DFT results

BiNaSSe [I4$_1$md, No. 109] | GGA-PBE | atomic volume: 26 Å3/atom
titanium dioxide [P3$_2$21, No. 154] | GGA-PBEsol | softest optical mode frequency at q = 0 (negative if unstable): 18.31 1/cm | average ε$_∞$: 3.664 | orientationally averaged refractive index in the long-wavelength limit: 1.914 | optical anisotropy Δn (n$_e$ − n$_o$): 0.036 [measured: TiO2 (anatase, I41/amd): refractive index = 2.554 (at 589 nm); TiO2 (rutile, P42/mnm): electronic permittivity = 7 (single crystal, direction not clearly stated), size of the birefringence = 0.287 (mean value)]
MnPdNiGe (manganese palladium nickel germanide) [F$\bar{4}$3m, No. 216] | GGA-PBE | formation energy: -0.2 eV per atom
GeNiRuSi [P2$_1$, No. 4], +0.5% uniaxial strain parallel to [010] | GGA-PBEsol | computed energy band gap: 0.0 eV
B1 lithium chloride, (110) in-plane biaxial strain of +0.8% | GGA-PBEsol (remark: doubtful) | m$_h$* (harmonic average over directions): 1.108 mₑ
HfS$_2$Se$_2$V, two-dimensional (2D) nanosheet | HSE06 hybrid DFT | computed energy band gap: 0.0 eV
W2Mo2S3Te5 [Pm], +1.5% uniaxial strain along [100], other dimensions held | DFT-LDA | computed E$_g$^dir: 0.812 eV
BST50 [I4mm, No. 107], +1.5% shear deformation between [001] and [100] | GGA-PBEsol (remark: doubtful) | m$_h$* (harmonic average over directions): 1.255 mₑ
B$_2$NP [P$\bar{6}$m2, No. 187], under 4 GPa | DFT-LDA | m$_h$* (harmonic average over directions): 0.086 mₑ
MgO$_{10}$P$_2$Ti$_2$ [P2$_1$/c, No. 14] | GGA-PBE (remark: doubtful) | average electron effective mass: 3.36 mₑ
Li$_2$BaTa$_2$O$_7$ (lithium barium tantalum oxide) [I4/mmm, No. 139] | HSE06@PBE | computed energy band gap: 4.0 eV
Cu$_2$InGaO$_4$ (copper indium gallium oxide) [P2/m, No. 10] | revPBE (remark: doubtful: it includes the strain energy of another functional's geometry) | formation energy: -1.1 eV per atom